Computed values

Formula	Space group	Case	Functional	Lowest zone-center optical phonon frequency (negative if imaginary) [1/cm]
Hg2Zn3S5	R3m, No. 160	[11-20] axis strained uniaxially by +2%	DFT (r2SCAN)	21.76